DFT results

We ran rSCAN on CsZn2BO3Cl2 [R32] (remark: doubtful: it includes the strain energy of another functional's geometry) and found that its formation energy per atom is -2.06 eV per atom.